{"compound": "ReClF3", "space_group": "P-1, no. 2", "method": "r2SCAN+rVV10", "CBM effective mass [m_0]": 6.90}
{"compound": "Ca6VN5", "space_group": "P63/mcm, no. 193", "method": "r2SCAN meta-GGA", "CBM effective mass [m_0]": 1.00}
{"compound": "RbNaZn2Br6", "space_group": "C2/c, no. 15", "method": "r2SCAN+rVV10", "CBM effective mass [m_0]": 0.42}
{"compound": "SrFeCmO4", "space_group": "I4mm", "method": "r2SCAN+U", "CBM effective mass [m_0]": 15.00}